Relaxed structures from a DFT study of EtSH adsorbed on bare Ru(10-10)

They can include metastable forms and reference structures, such as a clean host or a free molecule. Learned potentials proposed many of the starting structures, and made any amorphous part.

A slab (C2H6Ru64S), relaxed in r2SCAN+rVV10 with the first 32 atoms held:
73
Lattice="10.788 0 0 -5.394 8.5036 0 0 0 29" pbc="T T F"
Ru 0 1.063 5
Ru 2.697 1.063 5
Ru 5.394 1.063 5
Ru 8.091 1.063 5
Ru -2.697 5.315 5
Ru 0 5.315 5
Ru 2.697 5.315 5
Ru 5.394 5.315 5
Ru -1.349 3.189 5.779
Ru 1.349 3.189 5.779
Ru 4.045 3.189 5.779
Ru 6.743 3.189 5.779
Ru -4.045 7.441 5.779
Ru -1.349 7.441 5.779
Ru 1.349 7.441 5.779
Ru 4.045 7.441 5.779
Ru 1.349 1.063 7.336
Ru 4.045 1.063 7.336
Ru 6.743 1.063 7.336
Ru 9.44 1.063 7.336
Ru -1.349 5.315 7.336
Ru 1.349 5.315 7.336
Ru 4.045 5.315 7.336
Ru 6.743 5.315 7.336
Ru 0 3.189 8.114
Ru 2.697 3.189 8.114
Ru 5.394 3.189 8.114
Ru 8.091 3.189 8.114
Ru -2.697 7.441 8.114
Ru 0 7.441 8.114
Ru 2.697 7.441 8.114
Ru 5.394 7.441 8.114
Ru -0.001 1.055 9.705
Ru 2.698 1.055 9.705
Ru 5.392 1.064 9.707
Ru 8.093 1.063 9.707
Ru -2.696 5.323 9.705
Ru -0.001 5.314 9.707
Ru 2.699 5.315 9.707
Ru 5.393 5.322 9.705
Ru -1.349 3.189 10.464
Ru 1.349 3.188 10.463
Ru 4.046 3.189 10.464
Ru 6.743 3.19 10.464
Ru -4.047 7.441 10.482
Ru -1.335 7.441 10.466
Ru 1.349 7.441 10.482
Ru 4.035 7.441 10.471
Ru 1.349 1.093 12.003
Ru 4.049 1.066 12.016
Ru 6.742 1.068 12.02
Ru 9.437 1.067 12.017
Ru -1.346 5.314 12.017
Ru 1.348 5.311 12.019
Ru 4.042 5.312 12.018
Ru 6.742 5.284 12.005
Ru -0.001 3.188 12.684
Ru 2.699 3.187 12.684
Ru 5.391 3.191 12.685
Ru 8.093 3.191 12.685
Ru -2.71 7.44 12.713
Ru 0.022 7.441 12.692
Ru 2.674 7.441 12.693
Ru 5.405 7.439 12.719
S -4.033 7.501 14.595
H 1.121 1.237 15.209
H 3.554 0.767 15.496
H -3.969 6.482 15.494
C 1.46 0.379 15.794
C 2.866 0.564 16.321
H 0.725 0.166 16.573
H -2.177 8.182 16.854
H 2.893 1.411 17.01

A slab (C2H6Ru64S), relaxed in r2SCAN+rVV10 with the first 32 atoms held:
73
Lattice="10.788 0 0 -5.394 8.5036 0 0 0 29" pbc="T T F"
Ru 0 1.063 5
Ru 2.697 1.063 5
Ru 5.394 1.063 5
Ru 8.091 1.063 5
Ru -2.697 5.315 5
Ru 0 5.315 5
Ru 2.697 5.315 5
Ru 5.394 5.315 5
Ru -1.349 3.189 5.779
Ru 1.349 3.189 5.779
Ru 4.045 3.189 5.779
Ru 6.743 3.189 5.779
Ru -4.045 7.441 5.779
Ru -1.349 7.441 5.779
Ru 1.349 7.441 5.779
Ru 4.045 7.441 5.779
Ru 1.349 1.063 7.336
Ru 4.045 1.063 7.336
Ru 6.743 1.063 7.336
Ru 9.44 1.063 7.336
Ru -1.349 5.315 7.336
Ru 1.349 5.315 7.336
Ru 4.045 5.315 7.336
Ru 6.743 5.315 7.336
Ru 0 3.189 8.114
Ru 2.697 3.189 8.114
Ru 5.394 3.189 8.114
Ru 8.091 3.189 8.114
Ru -2.697 7.441 8.114
Ru 0 7.441 8.114
Ru 2.697 7.441 8.114
Ru 5.394 7.441 8.114
Ru 0.002 1.063 9.707
Ru 2.696 1.071 9.705
Ru 5.395 1.071 9.705
Ru 8.09 1.063 9.707
Ru -2.699 5.315 9.707
Ru 0.002 5.315 9.707
Ru 2.696 5.307 9.705
Ru 5.395 5.306 9.705
Ru -1.348 3.189 10.482
Ru 1.338 3.189 10.471
Ru 4.044 3.189 10.482
Ru 6.756 3.189 10.466
Ru -4.045 7.441 10.464
Ru -1.348 7.442 10.464
Ru 1.348 7.441 10.464
Ru 4.046 7.44 10.463
Ru 4.045 1.032 12.005
Ru 1.345 1.06 12.018
Ru 6.745 1.062 12.017
Ru 9.439 1.06 12.019
Ru -1.349 5.319 12.02
Ru 1.345 5.318 12.017
Ru 4.046 5.345 12.003
Ru 6.746 5.318 12.016
Ru -0.023 3.189 12.693
Ru 2.708 3.187 12.719
Ru 5.381 3.188 12.713
Ru 8.113 3.189 12.692
Ru -2.7 7.443 12.685
Ru 0.002 7.443 12.685
Ru 2.696 7.439 12.683
Ru 5.396 7.439 12.684
S 4.059 3.248 14.595
H 3.82 5.487 15.211
H 4.123 2.227 15.493
H 6.254 5.015 15.495
C 4.159 4.628 15.795
C 5.566 4.812 16.32
H 3.425 4.415 16.574
H 5.917 3.926 16.853
H 5.594 5.659 17.01

A slab (C2H6Ru64S), relaxed in r2SCAN+rVV10 with the first 32 atoms held:
73
Lattice="10.788 0 0 -5.394 8.5036 0 0 0 29" pbc="T T F"
Ru 0 1.063 5
Ru 2.697 1.063 5
Ru 5.394 1.063 5
Ru 8.091 1.063 5
Ru -2.697 5.315 5
Ru 0 5.315 5
Ru 2.697 5.315 5
Ru 5.394 5.315 5
Ru -1.349 3.189 5.779
Ru 1.349 3.189 5.779
Ru 4.045 3.189 5.779
Ru 6.743 3.189 5.779
Ru -4.045 7.441 5.779
Ru -1.349 7.441 5.779
Ru 1.349 7.441 5.779
Ru 4.045 7.441 5.779
Ru 1.349 1.063 7.336
Ru 4.045 1.063 7.336
Ru 6.743 1.063 7.336
Ru 9.44 1.063 7.336
Ru -1.349 5.315 7.336
Ru 1.349 5.315 7.336
Ru 4.045 5.315 7.336
Ru 6.743 5.315 7.336
Ru 0 3.189 8.114
Ru 2.697 3.189 8.114
Ru 5.394 3.189 8.114
Ru 8.091 3.189 8.114
Ru -2.697 7.441 8.114
Ru 0 7.441 8.114
Ru 2.697 7.441 8.114
Ru 5.394 7.441 8.114
Ru 0.002 1.052 9.704
Ru 2.696 1.064 9.703
Ru 5.39 1.062 9.707
Ru 8.091 1.05 9.705
Ru -2.699 5.316 9.703
Ru -0.001 5.314 9.702
Ru 2.695 5.326 9.704
Ru 5.394 5.332 9.704
Ru 1.33 7.439 10.447
Ru -1.35 3.187 10.465
Ru 1.348 3.185 10.471
Ru 4.047 3.189 10.464
Ru 6.742 3.189 10.469
Ru -4.028 7.443 10.459
Ru -1.345 7.439 10.472
Ru 4.041 7.443 10.482
Ru 6.749 1.039 12.012
Ru 1.35 1.058 12.018
Ru 4.051 1.062 12.016
Ru 9.439 1.083 12.012
Ru -1.343 5.315 12.011
Ru 1.35 5.329 12.013
Ru 4.042 5.302 11.999
Ru 6.733 5.325 12.014
Ru -0.003 3.194 12.675
Ru 2.699 3.199 12.675
Ru 5.4 3.189 12.671
Ru 8.085 3.189 12.671
Ru -2.67 7.406 12.72
Ru -0.027 7.446 12.695
Ru 2.717 7.457 12.747
Ru 5.357 7.428 12.789
H -4.019 8.352 13.577
S 3.977 7.387 14.694
H 3.606 5.012 14.804
H 6.041 5.291 15.294
C 3.95 5.753 15.536
C 5.309 5.396 16.1
H 3.19 5.849 16.316
H 5.249 4.447 16.638
H 5.669 6.16 16.791

A slab (C2H6Ru64S), relaxed in r2SCAN+rVV10 with the first 32 atoms held:
73
Lattice="10.788 0 0 -5.394 8.5036 0 0 0 29" pbc="T T F"
Ru 0 1.063 5
Ru 2.697 1.063 5
Ru 5.394 1.063 5
Ru 8.091 1.063 5
Ru -2.697 5.315 5
Ru 0 5.315 5
Ru 2.697 5.315 5
Ru 5.394 5.315 5
Ru -1.349 3.189 5.779
Ru 1.349 3.189 5.779
Ru 4.045 3.189 5.779
Ru 6.743 3.189 5.779
Ru -4.045 7.441 5.779
Ru -1.349 7.441 5.779
Ru 1.349 7.441 5.779
Ru 4.045 7.441 5.779
Ru 1.349 1.063 7.336
Ru 4.045 1.063 7.336
Ru 6.743 1.063 7.336
Ru 9.44 1.063 7.336
Ru -1.349 5.315 7.336
Ru 1.349 5.315 7.336
Ru 4.045 5.315 7.336
Ru 6.743 5.315 7.336
Ru 0 3.189 8.114
Ru 2.697 3.189 8.114
Ru 5.394 3.189 8.114
Ru 8.091 3.189 8.114
Ru -2.697 7.441 8.114
Ru 0 7.441 8.114
Ru 2.697 7.441 8.114
Ru 5.394 7.441 8.114
Ru 2.696 1.049 9.706
Ru -0.001 1.051 9.703
Ru 5.398 1.063 9.706
Ru 8.092 1.063 9.702
Ru -2.695 5.324 9.703
Ru 0.001 5.313 9.702
Ru 2.699 5.316 9.703
Ru 5.393 5.331 9.704
Ru -1.329 7.44 10.444
Ru -1.348 3.184 10.472
Ru 1.351 3.187 10.465
Ru 4.046 3.19 10.469
Ru 6.742 3.19 10.464
Ru -4.041 7.437 10.482
Ru 1.345 7.44 10.472
Ru 4.027 7.443 10.458
Ru 4.042 1.049 12.016
Ru 1.351 1.074 12.006
Ru 6.738 1.064 12.017
Ru 9.441 1.064 12.02
Ru -1.352 5.337 12.008
Ru 1.344 5.317 12.011
Ru 4.054 5.334 12.01
Ru 6.748 5.292 12.005
Ru 0.003 3.192 12.674
Ru 2.703 3.185 12.671
Ru 5.389 3.191 12.671
Ru 8.09 3.194 12.673
Ru -2.716 7.442 12.744
Ru 2.665 7.412 12.718
Ru 0.025 7.452 12.692
Ru 5.427 7.415 12.803
H 4.054 8.34 13.586
S -3.976 7.39 14.688
H 0.999 1.247 14.875
H 3.451 1.007 15.286
C 1.378 0.496 15.577
C 2.746 0.866 16.11
H 0.645 0.362 16.377
H 2.685 1.8 16.674
H 3.141 0.092 16.77

A slab (C2H6Ru64S), relaxed in r2SCAN+rVV10 with the first 32 atoms held:
73
Lattice="10.788 0 0 -5.394 8.5036 0 0 0 29" pbc="T T F"
Ru 0 1.063 5
Ru 2.697 1.063 5
Ru 5.394 1.063 5
Ru 8.091 1.063 5
Ru -2.697 5.315 5
Ru 0 5.315 5
Ru 2.697 5.315 5
Ru 5.394 5.315 5
Ru -1.349 3.189 5.779
Ru 1.349 3.189 5.779
Ru 4.045 3.189 5.779
Ru 6.743 3.189 5.779
Ru -4.045 7.441 5.779
Ru -1.349 7.441 5.779
Ru 1.349 7.441 5.779
Ru 4.045 7.441 5.779
Ru 1.349 1.063 7.336
Ru 4.045 1.063 7.336
Ru 6.743 1.063 7.336
Ru 9.44 1.063 7.336
Ru -1.349 5.315 7.336
Ru 1.349 5.315 7.336
Ru 4.045 5.315 7.336
Ru 6.743 5.315 7.336
Ru 0 3.189 8.114
Ru 2.697 3.189 8.114
Ru 5.394 3.189 8.114
Ru 8.091 3.189 8.114
Ru -2.697 7.441 8.114
Ru 0 7.441 8.114
Ru 2.697 7.441 8.114
Ru 5.394 7.441 8.114
Ru -0.005 1.062 9.705
Ru 2.696 1.067 9.699
Ru 5.394 1.068 9.695
Ru 8.095 1.069 9.705
Ru -2.704 5.309 9.706
Ru 0.005 5.314 9.704
Ru 2.696 5.311 9.706
Ru 5.392 5.301 9.707
Ru -1.339 3.193 10.465
Ru 1.344 3.19 10.473
Ru 4.037 3.192 10.453
Ru 6.744 3.185 10.482
Ru -4.05 7.442 10.469
Ru -1.354 7.445 10.462
Ru 4.046 7.43 10.482
Ru 1.352 7.453 10.465
Ru 1.336 1.065 12.012
Ru 4.052 1.065 11.998
Ru 6.757 1.054 12.011
Ru 9.443 1.062 12.015
Ru -1.345 5.315 12.014
Ru 1.321 5.322 12.006
Ru 4.041 5.312 12.023
Ru 6.775 5.318 12.004
Ru -0.017 3.181 12.693
Ru 8.119 3.203 12.716
Ru -0.009 7.446 12.68
Ru 5.42 7.434 12.697
Ru -2.689 7.458 12.677
Ru 2.658 7.452 12.686
Ru 2.645 3.119 12.757
Ru 5.454 3.156 12.8
H 6.759 2.417 13.753
S 4.019 4.374 14.108
H 4.91 7.185 14.914
H 6.133 5.965 15.394
C 5.161 6.391 15.646
C 4.075 5.34 15.674
H 3.074 5.766 15.775
H 4.235 4.6 16.459
H 5.233 6.888 16.617

A slab (C2H6Ru64S), relaxed in rev-vdW-DF2 with the first 32 atoms held:
73
Lattice="10.8452 0 0 -5.4226 8.5487 0 0 0 29.1537" pbc="T T F"
Ru 0 1.069 5.027
Ru 2.711 1.069 5.027
Ru 5.423 1.069 5.027
Ru 8.134 1.069 5.027
Ru -2.711 5.343 5.027
Ru 0 5.343 5.027
Ru 2.711 5.343 5.027
Ru 5.423 5.343 5.027
Ru -1.356 3.206 5.81
Ru 1.356 3.206 5.81
Ru 4.066 3.206 5.81
Ru 6.779 3.206 5.81
Ru -4.066 7.48 5.81
Ru -1.356 7.48 5.81
Ru 1.356 7.48 5.81
Ru 4.066 7.48 5.81
Ru 1.356 1.069 7.375
Ru 4.066 1.069 7.375
Ru 6.779 1.069 7.375
Ru 9.49 1.069 7.375
Ru -1.356 5.343 7.375
Ru 1.356 5.343 7.375
Ru 4.066 5.343 7.375
Ru 6.779 5.343 7.375
Ru 0 3.206 8.157
Ru 2.711 3.206 8.157
Ru 5.423 3.206 8.157
Ru 8.134 3.206 8.157
Ru -2.711 7.48 8.157
Ru 0 7.48 8.157
Ru 2.711 7.48 8.157
Ru 5.423 7.48 8.157
Ru -0.001 1.062 9.752
Ru 2.712 1.061 9.751
Ru 5.421 1.069 9.753
Ru 8.136 1.068 9.753
Ru -0.001 5.343 9.753
Ru 2.713 5.344 9.753
Ru 5.421 5.35 9.752
Ru -2.711 5.35 9.752
Ru -1.356 3.206 10.514
Ru 1.356 3.206 10.512
Ru 4.067 3.206 10.514
Ru 6.779 3.206 10.514
Ru -4.068 7.48 10.533
Ru -1.345 7.481 10.519
Ru 1.355 7.481 10.532
Ru 4.058 7.48 10.524
Ru 1.355 1.098 12.061
Ru 4.071 1.073 12.075
Ru 6.778 1.075 12.079
Ru 9.486 1.073 12.075
Ru -1.353 5.341 12.075
Ru 1.355 5.339 12.078
Ru 4.062 5.339 12.076
Ru 6.778 5.313 12.064
Ru -0.001 3.205 12.751
Ru 2.713 3.204 12.751
Ru 5.42 3.208 12.752
Ru 8.136 3.208 12.752
Ru -2.721 7.48 12.777
Ru 0.022 7.48 12.757
Ru 2.688 7.481 12.758
Ru 5.43 7.478 12.782
S -4.057 7.545 14.671
H 1.12 1.251 15.281
H 3.561 0.769 15.619
H -3.997 6.518 15.582
C 1.449 0.387 15.879
C 2.849 0.57 16.434
H 0.692 0.174 16.648
H -2.234 8.23 16.986
H 2.864 1.428 17.124

A slab (C2H6Ru64S), relaxed in vdW-DF2 with the first 32 atoms held:
73
Lattice="11.1785 0 0 -5.5893 8.8114 0 0 0 30.0498" pbc="T T F"
Ru 0 1.101 5.181
Ru 2.795 1.101 5.181
Ru 5.589 1.101 5.181
Ru 8.384 1.101 5.181
Ru -2.795 5.507 5.181
Ru 0 5.507 5.181
Ru 2.795 5.507 5.181
Ru 5.589 5.507 5.181
Ru -1.398 3.304 5.988
Ru 1.398 3.304 5.988
Ru 4.191 3.304 5.988
Ru 6.987 3.304 5.988
Ru -4.191 7.71 5.988
Ru -1.398 7.71 5.988
Ru 1.398 7.71 5.988
Ru 4.191 7.71 5.988
Ru 1.398 1.101 7.602
Ru 4.191 1.101 7.602
Ru 6.987 1.101 7.602
Ru 9.782 1.101 7.602
Ru -1.398 5.507 7.602
Ru 1.398 5.507 7.602
Ru 4.191 5.507 7.602
Ru 6.987 5.507 7.602
Ru 0 3.304 8.408
Ru 2.795 3.304 8.408
Ru 5.589 3.304 8.408
Ru 8.384 3.304 8.408
Ru -2.795 7.71 8.408
Ru 0 7.71 8.408
Ru 2.795 7.71 8.408
Ru 5.589 7.71 8.408
Ru -0.001 1.095 10.053
Ru 2.795 1.094 10.052
Ru 5.587 1.099 10.054
Ru 8.387 1.098 10.054
Ru -2.794 5.515 10.053
Ru -0.003 5.51 10.054
Ru 2.798 5.511 10.054
Ru 5.589 5.514 10.053
Ru -1.398 3.305 10.834
Ru 1.397 3.307 10.831
Ru 4.192 3.305 10.834
Ru 6.987 3.302 10.832
Ru -4.193 7.71 10.861
Ru -1.391 7.71 10.851
Ru 1.397 7.711 10.855
Ru 4.189 7.71 10.857
Ru 1.397 1.138 12.434
Ru 6.986 5.47 12.437
Ru 4.198 1.108 12.455
Ru 6.986 1.109 12.46
Ru 9.775 1.109 12.456
Ru -1.393 5.502 12.455
Ru 1.397 5.501 12.459
Ru 4.186 5.5 12.456
Ru -0.001 3.303 13.144
Ru 2.796 3.302 13.144
Ru 5.587 3.307 13.145
Ru 8.386 3.308 13.145
Ru 0.024 7.71 13.148
Ru 2.768 7.711 13.148
Ru -2.8 7.71 13.171
Ru 5.592 7.707 13.174
S -4.169 7.755 15.169
H 1.181 1.207 15.872
H -4.093 6.716 16.052
H 3.637 0.745 16.187
C 1.519 0.336 16.434
C 2.932 0.517 16.989
H 0.783 0.095 17.201
H -2.312 8.433 17.511
H 2.939 1.348 17.7

A slab (C2H6Ru64S), relaxed in rev-vdW-DF2 with the first 32 atoms held:
73
Lattice="10.8452 0 0 -5.4226 8.5487 0 0 0 29.1537" pbc="T T F"
Ru 0 1.069 5.027
Ru 2.711 1.069 5.027
Ru 5.423 1.069 5.027
Ru 8.134 1.069 5.027
Ru -2.711 5.343 5.027
Ru 0 5.343 5.027
Ru 2.711 5.343 5.027
Ru 5.423 5.343 5.027
Ru -1.356 3.206 5.81
Ru 1.356 3.206 5.81
Ru 4.066 3.206 5.81
Ru 6.779 3.206 5.81
Ru -4.066 7.48 5.81
Ru -1.356 7.48 5.81
Ru 1.356 7.48 5.81
Ru 4.066 7.48 5.81
Ru 1.356 1.069 7.375
Ru 4.066 1.069 7.375
Ru 6.779 1.069 7.375
Ru 9.49 1.069 7.375
Ru -1.356 5.343 7.375
Ru 1.356 5.343 7.375
Ru 4.066 5.343 7.375
Ru 6.779 5.343 7.375
Ru 0 3.206 8.157
Ru 2.711 3.206 8.157
Ru 5.423 3.206 8.157
Ru 8.134 3.206 8.157
Ru -2.711 7.48 8.157
Ru 0 7.48 8.157
Ru 2.711 7.48 8.157
Ru 5.423 7.48 8.157
Ru -0.001 1.058 9.749
Ru 8.135 1.068 9.749
Ru 0.001 5.341 9.749
Ru 2.713 5.344 9.75
Ru -2.71 5.352 9.75
Ru 2.71 1.055 9.752
Ru 5.426 1.068 9.752
Ru 5.422 5.358 9.75
Ru -1.355 3.201 10.521
Ru 1.358 3.204 10.514
Ru 4.068 3.206 10.518
Ru 6.777 3.206 10.514
Ru -4.064 7.477 10.534
Ru -1.338 7.479 10.498
Ru 1.352 7.48 10.523
Ru 4.051 7.482 10.51
Ru 1.358 1.081 12.064
Ru 4.063 1.054 12.075
Ru 6.774 1.071 12.076
Ru 9.491 1.071 12.078
Ru 1.351 5.343 12.07
Ru 6.783 5.319 12.063
Ru -1.358 5.364 12.067
Ru 4.074 5.36 12.069
Ru 0.004 3.209 12.742
Ru 2.718 3.203 12.738
Ru 5.417 3.206 12.739
Ru 8.133 3.211 12.741
Ru -2.73 7.482 12.808
Ru 0.025 7.49 12.758
Ru 2.678 7.453 12.782
Ru 5.456 7.454 12.862
H 4.074 8.393 13.648
S -4.001 7.413 14.759
H 1.028 1.244 14.943
H 3.476 0.97 15.43
C 1.378 0.48 15.659
C 2.738 0.829 16.236
H 0.612 0.35 16.439
H 2.671 1.767 16.809
H 3.107 0.041 16.909

A slab (C2H6Ru64S), relaxed in vdW-DF2 with the first 32 atoms held:
73
Lattice="11.1785 0 0 -5.5893 8.8114 0 0 0 30.0498" pbc="T T F"
Ru 0 1.101 5.181
Ru 2.795 1.101 5.181
Ru 5.589 1.101 5.181
Ru 8.384 1.101 5.181
Ru -2.795 5.507 5.181
Ru 0 5.507 5.181
Ru 2.795 5.507 5.181
Ru 5.589 5.507 5.181
Ru -1.398 3.304 5.988
Ru 1.398 3.304 5.988
Ru 4.191 3.304 5.988
Ru 6.987 3.304 5.988
Ru -4.191 7.71 5.988
Ru -1.398 7.71 5.988
Ru 1.398 7.71 5.988
Ru 4.191 7.71 5.988
Ru 1.398 1.101 7.602
Ru 4.191 1.101 7.602
Ru 6.987 1.101 7.602
Ru 9.782 1.101 7.602
Ru -1.398 5.507 7.602
Ru 1.398 5.507 7.602
Ru 4.191 5.507 7.602
Ru 6.987 5.507 7.602
Ru 0 3.304 8.408
Ru 2.795 3.304 8.408
Ru 5.589 3.304 8.408
Ru 8.384 3.304 8.408
Ru -2.795 7.71 8.408
Ru 0 7.71 8.408
Ru 2.795 7.71 8.408
Ru 5.589 7.71 8.408
Ru 0 5.506 10.05
Ru -0.002 1.089 10.05
Ru 2.794 1.087 10.052
Ru 5.591 1.099 10.053
Ru 8.387 1.1 10.05
Ru -2.793 5.517 10.052
Ru 2.797 5.51 10.051
Ru 5.589 5.524 10.052
Ru -1.397 3.297 10.844
Ru 1.4 3.303 10.833
Ru 4.192 3.304 10.84
Ru 6.985 3.303 10.832
Ru -1.38 7.708 10.821
Ru 1.393 7.709 10.846
Ru 4.177 7.713 10.834
Ru -4.187 7.707 10.862
Ru 1.399 1.118 12.439
Ru -1.4 5.532 12.446
Ru 1.393 5.507 12.45
Ru 4.199 5.529 12.449
Ru 6.992 5.478 12.436
Ru 4.188 1.082 12.456
Ru 6.981 1.105 12.455
Ru 9.784 1.105 12.457
Ru 0.005 3.309 13.13
Ru 2.802 3.302 13.126
Ru 5.582 3.305 13.127
Ru 8.383 3.312 13.13
Ru -2.817 7.715 13.212
Ru 0.032 7.721 13.15
Ru 2.752 7.682 13.179
Ru 5.63 7.679 13.272
H 4.19 8.578 14.05
S -4.115 7.572 15.232
H 1.1 1.163 15.53
H 3.539 0.867 16.075
C 1.425 0.373 16.207
C 2.782 0.69 16.842
H 0.651 0.212 16.96
H 2.698 1.593 17.454
H -2.466 8.686 17.482
